Zr4ScLi2Se8 in C2/m / DFT (r2SCAN) / enthalpy of formation -1.6 eV/atom